Relaxed structures from a DFT study of a Si vacancy near the interface of Al2O3 on 4H-SiC(0001)

They can include metastable forms and reference structures, such as a clean host or a free molecule. Learned potentials proposed many of the starting structures, and made any amorphous part.

A periodic cell (Al50C75H4O81Si74), relaxed in r2SCAN:
284
Lattice="11.0974 0 0 -0.4268 11.0892 0 0.2194 0.2714 24.2736" pbc="T T T"
C 4.257 4.242 0.047
C 8.169 0.786 0.118
C 10.318 3.065 0.221
C 7.32 3.733 0.214
C 6.676 6.696 0.184
C 3.127 7.802 0.179
C 0.398 8.207 0.219
C 5.579 9.621 0.176
C 0.041 0.08 0.293
C 5.18 1.502 0.314
C 8.664 8.905 0.261
C 2.559 10.496 0.28
C 2.184 2.331 0.36
C 1.289 5.214 0.356
C 9.471 5.962 0.435
Si 6.485 0.266 0.812
Si 8.599 2.513 0.794
Si 5.6 3.299 0.824
Si 6.865 8.38 0.826
Si 0.448 1.831 0.886
Si 7.72 5.424 0.927
Si 1.615 6.968 0.91
Si 3.948 9.283 0.946
Si 0.852 9.896 0.896
Si 8.985 10.678 0.856
Si 3.486 1.102 0.972
Si 2.69 4.068 0.963
Si 9.879 7.685 1.006
Si 10.703 4.713 1.058
C 6.466 0.299 2.729
C 8.598 2.519 2.727
C 5.6 3.281 2.74
C 6.901 8.447 2.733
C 3.468 1.066 2.818
C 0.487 1.802 2.778
C 2.625 4.033 2.822
C 7.735 5.466 2.805
C 1.739 6.966 2.783
C 3.885 9.211 2.792
C 0.909 9.925 2.781
C 9.019 10.666 2.754
C 10.718 4.736 2.885
C 4.745 6.255 2.902
C 9.871 7.703 2.854
Si 1.755 0.563 3.418
Si 9.866 1.303 3.397
Si 6.884 2.04 3.362
Si 3.916 2.805 3.425
Si 8.994 4.232 3.441
Si 6.005 5.014 3.386
Si 3.064 5.764 3.412
Si 8.148 7.201 3.42
Si 5.183 7.946 3.385
Si 2.18 8.693 3.418
Si 10.292 9.44 3.424
Si 7.313 10.165 3.388
Si 4.339 10.924 3.421
Si 0.923 3.514 3.452
Si 0.05 6.474 3.473
C 1.761 0.557 5.307
C 9.871 1.302 5.298
C 6.882 2.033 5.276
C 3.902 2.784 5.315
C 0.916 3.51 5.332
C 9.011 4.245 5.326
C 6.03 4.992 5.307
C 3.03 5.741 5.324
C 0.054 6.474 5.344
C 8.154 7.213 5.313
C 5.181 7.975 5.305
C 2.19 8.688 5.31
C 10.298 9.441 5.311
C 7.313 10.169 5.288
C 4.325 10.916 5.305
Si 6.461 0.311 5.919
Si 3.47 1.058 5.928
Si 0.482 1.786 5.937
Si 8.58 2.524 5.931
Si 5.615 3.275 5.925
Si 2.621 4.016 5.943
Si 10.723 4.74 5.949
Si 7.729 5.485 5.935
Si 4.752 6.236 5.917
Si 9.863 7.712 5.937
Si 6.879 8.45 5.936
Si 3.901 9.188 5.937
Si 0.911 9.921 5.936
Si 9.014 10.668 5.926
Si 1.764 6.964 5.954
C 6.45 0.303 7.807
C 3.469 1.052 7.813
C 0.486 1.783 7.822
C 8.577 2.524 7.821
C 5.615 3.274 7.815
C 2.622 4.007 7.83
C 10.724 4.741 7.832
C 7.742 5.493 7.818
C 4.753 6.232 7.819
C 1.763 6.959 7.838
C 9.869 7.714 7.815
C 6.879 8.445 7.824
C 3.892 9.186 7.831
C 0.913 9.912 7.821
C 9.012 10.666 7.812
Si 8.145 0.795 8.446
Si 5.181 1.547 8.432
Si 10.289 3.007 8.442
Si 4.334 4.505 8.445
Si 10.728 11.14 8.441
Si 2.197 2.283 8.452
Si 7.316 3.783 8.461
Si 1.337 5.23 8.464
Si 9.445 5.992 8.453
Si 6.463 6.715 8.465
Si 3.472 7.456 8.462
Si 0.479 8.186 8.459
Si 8.583 8.939 8.451
Si 5.601 9.67 8.47
Si 2.614 10.422 8.46
C 8.124 0.788 10.344
C 5.18 1.557 10.306
C 10.277 2.992 10.324
C 4.333 4.495 10.344
C 9.463 6.006 10.325
C 8.579 8.944 10.329
C 10.732 11.124 10.326
C 2.202 2.286 10.363
C 7.326 3.801 10.379
C 1.334 5.211 10.37
C 6.471 6.709 10.355
C 3.461 7.45 10.363
C 0.488 8.171 10.354
C 5.59 9.663 10.38
C 2.613 10.43 10.366
Si 0.48 1.769 10.911
Si 8.56 2.509 10.902
Si 5.625 3.273 10.93
Si 10.697 4.732 10.95
Si 9.002 10.662 10.916
Si 6.41 0.303 10.988
Si 3.491 1.071 10.964
Si 2.629 4.009 10.951
Si 7.791 5.544 11.041
Si 4.768 6.225 10.959
Si 1.756 6.926 10.971
Si 9.863 7.727 10.968
Si 6.879 8.428 11.009
Si 3.881 9.171 10.967
Si 0.911 9.891 10.96
H 0.508 1.721 12.387
O 10.593 4.667 12.534
H 4.731 6.195 12.451
O 6.19 0.367 12.624
O 3.632 1.158 12.644
O 8.441 2.451 12.567
O 5.612 3.197 12.604
O 2.777 4.018 12.635
O 1.834 6.875 12.637
O 9.755 7.898 12.623
O 6.917 8.29 12.609
O 3.757 9.263 12.623
O 0.891 9.695 12.608
O 9.081 10.74 12.552
O 8.013 5.697 12.677
Al 4.253 10.841 13.484
Al 4.017 2.905 13.563
Al 8.123 7.428 13.56
Al 6.906 2.352 13.746
Al 9.351 4.112 13.652
Al 2.016 8.489 13.674
Al 10.173 9.441 13.69
Al 9.573 1.052 13.758
Al 2.553 5.427 13.925
O 10.327 2.629 14.143
O 10.486 11.127 14.423
O 7.968 1.028 14.608
O 5.131 1.936 14.639
O 7.734 3.764 14.595
O 8.707 8.912 14.619
O 2.719 10.145 14.612
O 3.936 4.396 14.731
O 2.88 7.087 14.729
O 0.478 8.758 14.774
O 2.04 1.684 14.89
Al 1.102 11.058 14.873
O 1.267 4.556 14.96
O 9.758 5.243 15.038
Al 0.71 2.806 15.057
O 5.157 10.454 15.137
O 7.619 6.825 15.238
Al 7.941 5.138 15.717
Al 6.689 11.175 15.774
Al 0.131 5.496 15.966
Al 3.828 9.604 16.063
Al 4.734 1.367 16.25
Al 8.156 8.382 16.216
Al 4.439 4.393 16.415
Al 2.842 7.155 16.485
O 10.961 2.38 16.635
O 0.974 6.887 16.629
Al 0.377 8.617 16.595
O 0.596 10.663 16.62
O 6.226 4.382 16.761
O 4.541 7.99 16.805
O 6.396 1.371 16.891
O 2.321 8.871 16.866
O 7.375 10.01 16.892
O 3.483 11.101 17.043
O 4.044 2.772 17.128
O 9.711 8.456 17.149
O 8.884 5.054 17.304
O 3.25 5.53 17.27
Al 0.238 0.931 17.555
O 0.332 4.699 17.622
Al 6.844 2.938 17.68
Al 10.028 3.56 17.741
O 7.311 7.441 17.709
Al 1.924 10.428 17.873
O 8.522 2.61 18.074
Al 5.645 7.766 18.172
Al 8.663 6.468 18.347
O 1.849 1.087 18.375
Al 1.861 5.161 18.396
O 9.661 11.215 18.545
Al 3.272 2.118 18.573
O 0.582 9.069 18.624
Al 7.128 10.305 18.671
O 5.551 9.462 18.866
Al 9.897 9.072 18.973
O 10.616 2.615 19.233
O 2.36 3.552 19.196
O 6.158 3.442 19.349
O 4.611 1.182 19.433
Al 9.141 1.455 19.395
O 9.823 7.241 19.422
O 2.704 9.979 19.381
O 7.362 0.797 19.548
O 5.382 6.436 19.476
O 8.189 9.302 19.607
Al 4.327 10.481 19.619
O 8.158 5.484 19.744
O 1.663 6.427 19.663
Al 1.763 8.375 19.821
Al 6.501 5.092 19.921
Al 0.996 2.829 20.11
Al 5.906 2.031 20.446
O 3.365 8.07 20.609
Al 9.409 6.285 20.924
O 1.486 1.337 21.018
Al 4.429 6.816 20.984
O 10.201 9.688 20.965
O 9.598 1.154 21.203
O 0.663 4.171 21.185
Al 1.488 5.801 21.414
Al 8.506 9.174 21.404
O 4.532 10.309 21.394
Al 11.13 0.258 21.491
O 1.364 9.058 21.511
O 4.369 2.489 21.565
O 3.398 5.435 21.551
O 6.442 5.136 21.747
O 11.002 6.84 21.735
O 8.216 7.397 21.663
O 7.181 2.333 21.789
O 5.617 7.838 21.91
Al 3.036 9.362 21.921
O 9.237 4.691 22.017
O 7.26 10.348 21.965
Al 2.934 1.404 22.124
Al 8.239 0.941 22.382
Al 7.64 3.958 22.525
Al -0.019 8.521 22.527
Al 5.755 9.584 22.484
Al 3.891 3.997 22.559
Al 6.835 6.763 22.57
Al 10.831 4.2 22.736
O 2.773 10.922 23.028
O 0.41 0.329 23.141
O 2.514 2.777 23.143
O 9.344 9.126 23.124
O 1.226 5.263 23.21
O 3.383 8.104 23.165
H 5.369 1.773 23.494
H 9.724 6.289 23.622

A periodic cell (Al50C75H4O81Si74), relaxed in r2SCAN:
284
Lattice="11.0974 0 0 -0.4268 11.0892 0 0.2194 0.2714 24.2736" pbc="T T T"
C 8.18 0.821 0.117
C 10.369 3.162 0.201
C 7.356 3.774 0.199
C 0.434 8.31 0.171
C 0.028 0.154 0.288
C 5.195 1.584 0.326
C 8.624 8.916 0.282
C 5.586 9.659 0.269
C 2.548 10.629 0.317
C 2.283 2.483 0.38
C 4.417 4.673 0.354
C 1.353 5.387 0.365
C 9.46 6.041 0.408
C 6.271 6.582 0.351
Si 3.789 9.183 0.704
Si 6.497 0.285 0.827
Si 0.498 1.915 0.845
Si 8.65 2.543 0.771
Si 6.826 8.416 0.846
Si 5.682 3.304 0.889
Si 7.748 5.461 0.913
Si 1.794 7.191 0.888
Si 0.86 9.988 0.885
Si 8.98 10.709 0.87
Si 3.509 1.168 1.001
Si 2.692 4.19 1.026
Si 10.751 4.825 1.042
C 5.049 5.927 1.002
Si 9.927 7.755 0.977
C 4.802 6.195 2.528
C 6.486 0.321 2.736
C 8.626 2.544 2.713
C 6.925 8.454 2.738
C 3.882 9.194 2.698
C 3.494 1.095 2.835
C 0.515 1.836 2.753
C 5.642 3.28 2.772
C 7.766 5.489 2.786
C 1.763 7 2.79
C 9.907 7.734 2.835
C 0.925 9.96 2.776
C 9.029 10.689 2.765
C 2.635 4.058 2.858
C 10.743 4.776 2.87
Si 5.191 7.964 3.288
Si 1.774 0.59 3.409
Si 9.893 1.325 3.381
Si 6.923 2.035 3.377
Si 3.935 2.815 3.442
Si 9.03 4.251 3.424
Si 6.069 4.995 3.39
Si 3.073 5.789 3.374
Si 8.187 7.228 3.408
Si 2.208 8.72 3.402
Si 10.315 9.469 3.418
Si 7.327 10.182 3.385
Si 4.353 10.902 3.368
Si 0.929 3.539 3.451
Si 0.085 6.507 3.459
C 5.182 7.951 5.225
C 1.772 0.581 5.3
C 9.888 1.322 5.287
C 6.904 2.047 5.28
C 3.922 2.8 5.318
C 0.928 3.533 5.328
C 9.026 4.262 5.311
C 6.038 5.02 5.28
C 3.077 5.771 5.279
C 0.071 6.491 5.336
C 8.178 7.226 5.297
C 2.199 8.714 5.299
C 10.312 9.458 5.305
C 7.323 10.179 5.281
C 4.339 10.915 5.275
Si 6.469 0.318 5.906
Si 3.487 1.062 5.913
Si 0.496 1.805 5.933
Si 8.6 2.539 5.927
Si 5.631 3.287 5.919
Si 2.64 4.037 5.925
Si 10.737 4.763 5.944
Si 7.751 5.505 5.922
Si 4.768 6.252 5.915
Si 1.784 6.989 5.929
Si 9.884 7.729 5.929
Si 6.886 8.454 5.899
Si 3.911 9.192 5.901
Si 0.923 9.941 5.926
Si 9.026 10.684 5.916
C 6.458 0.316 7.794
C 3.481 1.063 7.798
C 0.494 1.797 7.816
C 8.589 2.539 7.816
C 5.628 3.291 7.806
C 2.632 4.027 7.813
C 10.731 4.755 7.825
C 7.75 5.505 7.804
C 4.764 6.244 7.806
C 1.776 6.969 7.819
C 9.877 7.726 7.805
C 6.88 8.454 7.794
C 3.907 9.192 7.804
C 0.922 9.927 7.811
C 9.02 10.681 7.802
Si 8.152 0.808 8.436
Si 5.19 1.559 8.421
Si 2.207 2.296 8.437
Si 10.298 3.021 8.439
Si 4.342 4.518 8.437
Si 9.454 6.005 8.446
Si 3.48 7.471 8.449
Si 0.488 8.198 8.444
Si 8.587 8.951 8.432
Si 2.626 10.431 8.442
Si 10.736 11.153 8.435
Si 7.327 3.795 8.458
Si 1.342 5.244 8.456
Si 6.472 6.729 8.451
Si 5.609 9.682 8.453
C 8.127 0.799 10.335
C 5.183 1.569 10.294
C 2.207 2.297 10.348
C 10.28 3.002 10.32
C 4.336 4.506 10.336
C 9.463 6.014 10.32
C 6.472 6.721 10.337
C 3.464 7.462 10.35
C 0.488 8.181 10.338
C 8.578 8.954 10.311
C 2.619 10.439 10.349
C 10.735 11.135 10.321
C 7.33 3.811 10.378
C 1.332 5.22 10.364
C 5.595 9.675 10.364
Si 3.493 1.079 10.95
Si 0.485 1.78 10.906
Si 8.565 2.517 10.902
Si 5.626 3.282 10.926
Si 2.63 4.019 10.942
Si 4.77 6.239 10.948
Si 0.915 9.899 10.949
Si 9.003 10.67 10.905
Si 6.412 0.315 10.98
Si 10.693 4.739 10.955
Si 7.789 5.557 11.035
Si 1.756 6.937 10.957
Si 9.861 7.737 10.956
Si 6.879 8.44 10.996
Si 3.887 9.184 10.957
H 0.515 1.739 12.383
H 4.739 6.21 12.439
O 10.566 4.656 12.54
O 9.069 10.738 12.543
O 6.188 0.388 12.619
O 3.623 1.164 12.63
O 8.447 2.444 12.569
O 5.603 3.194 12.601
O 2.768 4.019 12.624
O 1.817 6.884 12.618
O 9.739 7.905 12.61
O 6.908 8.302 12.596
O 3.772 9.28 12.609
O 0.894 9.701 12.594
O 7.988 5.715 12.668
Al 4.244 10.851 13.483
Al 4.01 2.896 13.555
Al 8.096 7.421 13.557
Al 6.886 2.329 13.741
Al 9.341 4.079 13.672
Al 1.984 8.475 13.667
Al 10.134 9.436 13.681
Al 9.553 1.04 13.767
Al 2.528 5.397 13.934
O 10.312 2.607 14.184
O 10.458 11.108 14.427
O 7.945 1.014 14.612
O 5.103 1.914 14.641
O 7.708 3.749 14.586
O 8.678 8.898 14.618
O 2.699 10.127 14.601
O 3.909 4.366 14.727
O 2.841 7.057 14.72
O 0.44 8.75 14.745
O 2.018 1.642 14.911
Al 1.074 11.021 14.88
O 1.241 4.522 14.969
Al 0.698 2.767 15.101
O 9.722 5.205 15.068
O 5.124 10.463 15.147
O 7.603 6.807 15.237
Al 7.905 5.115 15.726
Al 6.663 11.176 15.789
Al 0.1 5.465 15.972
Al 3.787 9.586 16.055
Al 8.127 8.371 16.222
Al 4.699 1.332 16.26
Al 4.397 4.348 16.416
Al 2.793 7.133 16.477
O 0.918 6.871 16.605
Al 0.321 8.597 16.559
O 0.572 10.616 16.626
O 10.983 2.339 16.7
O 6.183 4.352 16.75
O 4.488 7.989 16.789
O 2.25 8.838 16.81
O 6.364 1.368 16.907
O 7.343 10.003 16.9
O 3.977 2.727 17.131
O 3.464 11.053 17.082
O 3.211 5.5 17.238
O 9.677 8.472 17.157
O 8.809 5.012 17.347
Al 0.236 0.858 17.586
O 0.292 4.691 17.628
Al 6.839 2.939 17.695
O 7.243 7.419 17.699
Al 10.014 3.531 17.783
Al 1.901 10.306 17.901
O 8.514 2.571 18.096
Al 5.588 7.793 18.159
Al 1.838 5.146 18.384
Al 8.544 6.419 18.384
O 1.837 0.945 18.459
Al 3.201 2.075 18.586
O 9.625 11.2 18.563
O 0.518 9.093 18.693
Al 7.083 10.317 18.682
O 5.514 9.476 18.857
Al 9.818 9.056 19.007
O 2.308 3.53 19.173
O 10.584 2.661 19.32
O 6.121 3.459 19.343
O 2.815 9.622 19.287
Al 9.149 1.438 19.449
O 9.739 7.204 19.41
O 4.526 1.184 19.5
O 5.206 6.514 19.496
O 7.315 0.811 19.565
O 1.736 6.454 19.598
O 8.093 9.265 19.616
Al 4.275 10.479 19.61
O 7.982 5.549 19.818
Al 1.618 8.394 19.935
Al 6.329 5.124 19.964
Al 0.961 2.934 20.196
Al 5.946 2.032 20.444
Al 9.366 6.354 20.956
Al 4.261 6.944 21.014
O 10.061 9.599 20.963
O 1.541 1.502 21.114
O 9.646 1.032 21.191
O 0.709 4.342 21.196
O 2.794 7.879 21.25
O 4.385 10.295 21.349
Al 1.597 5.993 21.443
Al 8.357 9.176 21.443
O 1.205 9.663 21.488
Al 10.866 11.226 21.461
O 4.542 2.629 21.618
O 3.487 5.45 21.608
O -0.024 7.054 21.638
O 7.284 2.342 21.761
O 6.329 5.068 21.829
O 8.142 7.369 21.8
O 5.559 7.817 21.847
O 9.27 4.773 22.007
O 7.097 10.334 21.991
Al 3.044 1.644 22.129
Al 2.866 9.581 22.136
Al 8.272 0.876 22.373
Al 7.698 3.955 22.493
Al -0.098 8.695 22.502
Al 6.699 6.746 22.63
Al 5.503 9.551 22.592
Al 4.195 4.195 22.653
Al 10.89 4.339 22.736
O 0.246 0.296 23.146
O 9.265 9.157 23.137
O 2.726 11.213 23.077
O 2.766 3.034 23.196
O 1.234 5.453 23.221
O 3.856 8.862 23.373
H 5.404 1.826 23.507
H 9.723 6.367 23.595

A periodic cell (Al50C75H4O81Si74, charge -4), relaxed in r2SCAN:
284
Lattice="11.0974 0 0 -0.4268 11.0892 0 0.2194 0.2714 24.2736" pbc="T T T"
C 8.153 0.797 0.133
C 10.285 3.074 0.238
C 7.324 3.736 0.214
C 0.439 8.207 0.215
C 5.562 9.651 0.191
C 0.021 0.087 0.32
C 5.141 1.458 0.29
C 6.246 6.675 0.349
C 8.638 8.919 0.281
C 2.561 10.461 0.33
C 2.185 2.316 0.37
C 1.12 5.28 0.417
C 9.317 6.014 0.42
C 3.526 7.484 0.419
Si 5.536 3.286 0.615
Si 6.453 0.269 0.798
Si 8.573 2.524 0.794
Si 6.793 8.389 0.832
Si 0.441 1.848 0.87
Si 2.531 4.118 0.925
Si 7.584 5.463 0.895
Si 1.719 7.001 0.873
Si 3.921 9.218 0.95
Si 0.851 9.901 0.894
Si 8.965 10.683 0.861
Si 3.46 1.08 0.98
Si 10.576 4.767 1.048
Si 9.879 7.705 0.977
C 4.867 6.866 1.102
C 4.721 6.308 2.6
C 6.445 0.32 2.732
C 8.57 2.536 2.733
C 5.553 3.3 2.671
C 6.901 8.475 2.744
C 3.447 1.079 2.831
C 0.465 1.824 2.777
C 2.577 4.062 2.814
C 7.688 5.488 2.791
C 1.724 6.993 2.782
C 9.857 7.719 2.84
C 3.864 9.247 2.814
C 0.883 9.941 2.792
C 8.999 10.688 2.766
C 10.662 4.763 2.884
Si 6.839 2.072 3.318
Si 5.948 5.024 3.304
Si 3.052 5.786 3.346
Si 5.168 7.98 3.301
Si 1.734 0.582 3.406
Si 9.843 1.326 3.385
Si 3.885 2.833 3.372
Si 0.885 3.545 3.423
Si 8.947 4.253 3.423
Si 0.036 6.494 3.443
Si 8.129 7.222 3.397
Si 2.168 8.716 3.41
Si 10.27 9.456 3.411
Si 7.293 10.19 3.379
Si 4.321 10.945 3.414
C 5.984 5.029 5.247
C 1.739 0.578 5.305
C 9.852 1.325 5.296
C 6.859 2.058 5.259
C 3.878 2.807 5.287
C 0.888 3.536 5.32
C 8.979 4.267 5.319
C 3.039 5.775 5.274
C 0.038 6.494 5.331
C 8.139 7.231 5.301
C 5.162 7.988 5.271
C 2.171 8.713 5.311
C 10.277 9.457 5.308
C 7.294 10.191 5.287
C 4.31 10.94 5.309
Si 6.446 0.34 5.901
Si 3.451 1.083 5.905
Si 0.463 1.81 5.921
Si 8.551 2.541 5.911
Si 5.588 3.303 5.879
Si 2.605 4.043 5.902
Si 10.698 4.763 5.926
Si 7.692 5.508 5.9
Si 4.737 6.268 5.895
Si 1.752 6.984 5.921
Si 9.845 7.728 5.917
Si 6.855 8.466 5.906
Si 3.891 9.205 5.909
Si 0.89 9.942 5.92
Si 8.995 10.689 5.912
C 6.433 0.327 7.798
C 3.451 1.073 7.801
C 0.467 1.803 7.816
C 8.555 2.545 7.813
C 5.594 3.299 7.792
C 2.604 4.032 7.808
C 10.704 4.76 7.82
C 7.713 5.511 7.799
C 4.734 6.25 7.806
C 1.748 6.973 7.819
C 9.85 7.728 7.803
C 6.86 8.465 7.808
C 3.878 9.202 7.818
C 0.895 9.93 7.812
C 8.997 10.684 7.806
Si 8.129 0.814 8.426
Si 5.163 1.569 8.411
Si 2.181 2.306 8.428
Si 10.268 3.027 8.424
Si 7.294 3.801 8.443
Si 4.313 4.523 8.429
Si 1.32 5.248 8.445
Si 9.421 6.005 8.432
Si 6.443 6.737 8.441
Si 3.453 7.475 8.443
Si 0.463 8.199 8.436
Si 8.564 8.956 8.432
Si 5.587 9.692 8.449
Si 2.6 10.438 8.439
Si 10.712 11.158 8.425
C 8.114 0.801 10.33
C 5.164 1.573 10.289
C 2.188 2.301 10.35
C 10.261 3.005 10.31
C 4.314 4.509 10.339
C 9.44 6.016 10.311
C 6.45 6.727 10.336
C 3.444 7.467 10.349
C 0.469 8.18 10.334
C 8.564 8.956 10.317
C 2.597 10.441 10.349
C 10.719 11.135 10.316
C 7.302 3.813 10.375
C 1.315 5.224 10.366
C 5.582 9.682 10.364
Si 3.476 1.079 10.943
Si 0.466 1.781 10.893
Si 8.546 2.522 10.89
Si 5.602 3.282 10.937
Si 10.674 4.742 10.937
Si 4.749 6.242 10.942
Si 0.897 9.894 10.946
Si 8.991 10.673 10.905
Si 6.4 0.324 10.968
Si 2.613 4.022 10.951
Si 7.766 5.561 11.027
Si 1.74 6.943 10.963
Si 9.847 7.737 10.953
Si 6.865 8.443 10.997
Si 3.874 9.191 10.95
H 0.498 1.735 12.368
H 4.721 6.215 12.435
O 10.552 4.662 12.521
O 9.075 10.738 12.542
O 6.2 0.41 12.608
O 3.62 1.152 12.617
O 8.439 2.452 12.553
O 5.58 3.181 12.613
O 2.764 4.019 12.638
O 1.817 6.9 12.626
O 9.745 7.898 12.611
O 6.913 8.308 12.598
O 3.788 9.284 12.598
O 0.878 9.677 12.589
O 7.97 5.729 12.656
Al 4.269 10.852 13.494
Al 3.966 2.847 13.589
Al 8.107 7.426 13.559
Al 6.897 2.31 13.725
Al 9.352 4.073 13.666
Al 1.995 8.486 13.686
Al 10.183 9.423 13.7
Al 9.585 1.027 13.762
Al 2.563 5.396 13.962
O 10.336 2.603 14.138
O 10.51 11.113 14.403
O 7.976 0.995 14.588
O 5.099 1.844 14.626
O 7.729 3.742 14.57
O 8.705 8.898 14.62
O 2.719 10.135 14.567
O 2.884 7.059 14.724
O 2.06 1.706 14.816
O 3.936 4.346 14.752
O 0.472 8.755 14.779
Al 1.121 11.071 14.899
O 1.257 4.547 14.961
O 9.763 5.195 15.041
Al 0.716 2.799 15.065
O 5.215 10.358 15.077
O 7.638 6.795 15.23
Al 7.936 5.101 15.741
Al 6.702 11.134 15.766
Al 0.122 5.475 16.004
Al 3.863 9.563 16.024
Al 8.167 8.359 16.238
Al 4.763 1.383 16.299
Al 4.464 4.382 16.449
Al 2.84 7.137 16.498
O 11.01 2.366 16.635
O 0.966 6.881 16.602
Al 0.389 8.61 16.628
O 0.624 10.701 16.631
O 6.276 4.348 16.748
O 6.45 1.373 16.845
O 4.545 7.961 16.808
O 2.323 8.863 16.795
O 7.392 9.985 16.895
O 3.495 11.073 16.923
O 4.07 2.771 17.165
O 9.725 8.456 17.151
O 8.93 5.048 17.309
O 3.25 5.509 17.264
Al 0.311 0.975 17.666
Al 6.892 2.907 17.728
O 0.379 4.687 17.651
O 7.307 7.413 17.703
Al 10.088 3.541 17.775
Al 1.99 10.424 17.833
O 8.588 2.602 18.11
Al 5.628 7.713 18.219
O 1.964 1.064 18.39
Al 8.646 6.441 18.383
Al 1.914 5.13 18.469
O 0.617 9.019 18.619
O 9.726 11.166 18.564
Al 3.382 2.099 18.684
Al 7.147 10.246 18.692
O 5.581 9.41 18.884
Al 9.938 9.052 19.017
O 4.776 1.052 19.234
O 10.746 2.511 19.187
O 2.409 3.528 19.238
O 2.769 9.889 19.288
Al 9.191 1.395 19.415
O 6.185 3.4 19.358
O 9.823 7.209 19.433
O 7.445 0.75 19.516
O 5.35 6.413 19.516
O 8.217 9.256 19.63
O 1.724 6.404 19.709
Al 4.352 10.395 19.693
O 8.129 5.475 19.757
Al 1.836 8.37 19.863
Al 6.463 5.07 19.977
Al 1.063 2.806 20.186
Al 5.929 1.941 20.448
O 3.411 8.072 20.682
Al 9.419 6.262 20.962
O 10.23 9.665 20.966
O 1.512 1.306 21.06
Al 4.472 6.839 21.146
O 9.638 1.137 21.203
O 0.668 4.164 21.202
O 4.443 2.104 21.423
Al 8.52 9.156 21.448
O 4.523 10.257 21.445
Al 1.541 5.786 21.503
O 1.412 9.051 21.546
Al 10.744 11.326 21.515
O 11.021 6.849 21.734
O 7.246 2.324 21.763
O 6.505 5.204 21.774
O 3.42 5.506 21.784
O 8.294 7.373 21.789
O 5.803 7.896 21.822
O 9.245 4.664 22.006
O 7.283 10.359 21.973
Al 3.04 1.363 22.142
Al 3.074 9.244 22.131
Al 8.267 0.945 22.395
Al 7.609 3.959 22.529
Al 0.006 8.512 22.535
Al 5.769 9.584 22.518
Al 10.814 4.176 22.746
Al 6.856 6.785 22.674
Al 4.008 4.3 23.146
O 9.373 9.172 23.134
O 2.754 10.865 23.073
O 0.364 0.36 23.168
O 2.703 2.761 23.178
O 3.722 7.99 23.23
O 1.129 5.264 23.255
H 5.285 1.65 23.472
H 9.644 6.309 23.611
